According to r²SCAN, tetragonal barium magnesium bismuth hydride (BaMgBiH) (P4/nmm, No. 129) has a formation energy per atom of -0.79 eV per atom.
At the r2SCAN+SOC level, In3Ga2As2Sb3 (R3m) (remark: doubtful: it includes the strain energy of another functional's geometry) shows a formation energy per atom of -0.28 eV per atom.